First-principles data

isolated slab with 6 metal-atom layers built from bulk ferroelectric Pca21 HfO₂ in the (001) orientation, polar axis c, 1×2 cell, with 2 × (OH⁻ added on the positive face and H⁺ added on the negative face), doped with 1 Ce for Hf per 52 Å² cell, dopants in the middle layers
functional: LDA on r²SCAN+rVV10 geometries
remark: not checked against measurements; includes a lasting rearrangement of the host
solution energy (taking up fluorite CeO2 and giving off monoclinic HfO2): 0.407 eV per Ce